Calculated properties

- BiHf3 (space group Pm-3n, no. 223): PET-OMAD-S (machine-learned potential) incompressibility 108 GPa
- La3Cs3Te5S (space group Cm, no. 8): LDA hole eff. mass (directional harmonic avg.) 0.798 mₑ